According to harmonic transition-state theory on rev-vdW-DF2, the reaction CH3CH* → CH2CH* + H* on Al/Co-terminated CoAl(110) (remark: this method missed its lab check on barriers) has a log10 of the forward rate constant in s⁻¹ (200 °C) of 8.8, a log10 of the forward rate constant in s⁻¹ (300 °C) of 9.3, a log10 of the forward rate constant in s⁻¹ (400 °C) of 9.7 and a log10 of the backward rate constant in s⁻¹ (300 °C, per site at unit coverages) of 5.4. At the harmonic transition-state theory on optB88-vdW//rev-vdW-DF2 level, MoHF$_{5}$* dissociation to MoF$_{5}$* + H* at the (110) surface of molybdenum (remark: the same calculation in rev-vdW-DF2 missed its lab check on barriers; the barrier may be too low, as DFT didn't follow the whole path) shows a log10 of the forward rate constant in s⁻¹ (200 °C) of 8.1, a log10 of the forward rate constant in s⁻¹ (300 °C) of 9.1, a log10 of the forward rate constant in s⁻¹ (400 °C) of 9.7 and a log10 of the backward rate constant in s⁻¹ (300 °C, per site at unit coverages) of 1.0. At the harmonic transition-state theory on r2SCAN+rVV10//rev-vdW-DF2 level, C$_{2}$H$_{5}$* dissociation to CH$_{3}$CH* + H* at the (0001) surface of ruthenium (remark: the same calculation in rev-vdW-DF2 missed its lab check on barriers) shows a log10 of the forward rate constant in s⁻¹ (200 °C) of 11.7, a log10 of the forward rate constant in s⁻¹ (300 °C) of 11.9, a log10 of the forward rate constant in s⁻¹ (400 °C) of 12.1 and a log10 of the backward rate constant in s⁻¹ (300 °C, per site at unit coverages) of 6.4. At the harmonic transition-state theory on rev-vdW-DF2 level, the reaction Si3H8* + Cl* → SiH3SiH2SiH2* + HCl* on Si-terminated C54-TiSi2(111) (remark: this method missed its lab check on barriers) shows a log10 of the forward rate constant in s⁻¹ (200 °C, per site at unit coverages) of 1.3, a log10 of the forward rate constant in s⁻¹ (300 °C, per site at unit coverages) of 3.4, a log10 of the forward rate constant in s⁻¹ (400 °C, per site at unit coverages) of 4.9 and a log10 of the backward rate constant in s⁻¹ (300 °C, per site at unit coverages) of 8.0. At the harmonic transition-state theory on RPBE//rev-vdW-DF2 level, the reaction Rh(EtCp)* → Rh(cyclo[C(CHCH3)CHCHCHCH])* + H* on Rh(211) shows a log10 of the forward rate constant in s⁻¹ (200 °C) of 8.1, a log10 of the forward rate constant in s⁻¹ (300 °C) of 8.9, a log10 of the forward rate constant in s⁻¹ (400 °C) of 9.6 and a log10 of the backward rate constant in s⁻¹ (300 °C, per site at unit coverages) of 7.0. According to harmonic transition-state theory on r2SCAN+rVV10//rev-vdW-DF2, scission of surface-bound Al(CH$_{3}$)$_{2}$Cl into surface-bound Al(CH$_{3}$)Cl and CH$_{3}$ on the Al/Ni termination of NiAl(110) (remark: the same calculation in rev-vdW-DF2 missed its lab check on barriers) has a log10 of the forward rate constant in s⁻¹ (200 °C) of 9.8, a log10 of the forward rate constant in s⁻¹ (300 °C) of 10.3, a log10 of the forward rate constant in s⁻¹ (400 °C) of 10.6, a log10 of the backward rate constant in s⁻¹ (300 °C, per site at unit coverages) of 8.9 and a log10 of the reaction probability per collision from the gas (300 °C) of 0.0. At the harmonic transition-state theory on optB88-vdW//rev-vdW-DF2 level, hydrogen transfer from adsorbed CH$_{2}$NH to the Si-terminated TiSi(210) surface (b < c < a setting) to form adsorbed CHNH (remark: the same calculation in rev-vdW-DF2 missed its lab check on barriers) shows a log10 of the forward rate constant in s⁻¹ (200 °C) of 7.2, a log10 of the forward rate constant in s⁻¹ (300 °C) of 8.3, a log10 of the forward rate constant in s⁻¹ (400 °C) of 9.0, a log10 of the backward rate constant in s⁻¹ (300 °C, per site at unit coverages) of 8.2 and a log10 of the reaction probability per collision from the gas (300 °C) of 0.0. According to harmonic transition-state theory on RPBE//rev-vdW-DF2, SiH$_{2}$Br* → SiH$_{2}$* + Br* on the Si-terminated tetragonal WSi$_{2}$(112) surface has a log10 of the forward rate constant in s⁻¹ (200 °C) of 7.1, a log10 of the forward rate constant in s⁻¹ (300 °C) of 8.0, a log10 of the forward rate constant in s⁻¹ (400 °C) of 8.7 and a log10 of the backward rate constant in s⁻¹ (300 °C, per site at unit coverages) of 4.4. According to harmonic transition-state theory on optB88-vdW//rev-vdW-DF2, CH$_{3}$C(a) → CH$_{2}$C(a) + H(a) on the Si-terminated (111) face of CoSi$_{2}$ (remark: the same calculation in rev-vdW-DF2 missed its lab check on barriers) has a log10 of the forward rate constant in s⁻¹ (200 °C) of 4.1, a log10 of the forward rate constant in s⁻¹ (300 °C) of 5.5, a log10 of the forward rate constant in s⁻¹ (400 °C) of 6.6 and a log10 of the backward rate constant in s⁻¹ (300 °C, per site at unit coverages) of 5.2. At the harmonic transition-state theory on RPBE//rev-vdW-DF2 level, the reaction Hf(CH3)2* → Hf(CH2)(CH3)* + H* on Hf/N-terminated HfN(100) (remark: the program warned about an electronic state; the barrier may be too low, as DFT didn't follow the whole path) shows a log10 of the forward rate constant in s⁻¹ (200 °C) of 6.1, a log10 of the forward rate constant in s⁻¹ (300 °C) of 7.3, a log10 of the forward rate constant in s⁻¹ (400 °C) of 8.2 and a log10 of the backward rate constant in s⁻¹ (300 °C, per site at unit coverages) of 5.5. According to harmonic transition-state theory on optB88-vdW//rev-vdW-DF2, RuO$_{3}$(a) → RuO$_{2}$(a) + O(a) on the Al-terminated (100) face of RuAl (remark: the same calculation in rev-vdW-DF2 missed its lab check on barriers) has a log10 of the forward rate constant in s⁻¹ (200 °C) of 10.0, a log10 of the forward rate constant in s⁻¹ (300 °C) of 10.6, a log10 of the forward rate constant in s⁻¹ (400 °C) of 11.0, a log10 of the backward rate constant in s⁻¹ (300 °C, per site at unit coverages) of 1.4 and a log10 of the reaction probability per collision from the gas (300 °C) of 0.0. At the harmonic transition-state theory on optB88-vdW//rev-vdW-DF2 level, ligand dissociation Zn(C$_{2}$H$_{5}$)(acac)* → acac* + Zn(C$_{2}$H$_{5}$)* on the (111) facet of Ir (acac: acetylacetonate) (remark: the same calculation in rev-vdW-DF2 missed its lab check on barriers) shows a log10 of the forward rate constant in s⁻¹ (200 °C) of 10.1, a log10 of the forward rate constant in s⁻¹ (300 °C) of 11.1, a log10 of the forward rate constant in s⁻¹ (400 °C) of 11.7, a log10 of the backward rate constant in s⁻¹ (300 °C, per site at unit coverages) of 11.1 and a log10 of the reaction probability per collision from the gas (300 °C) of 0.0.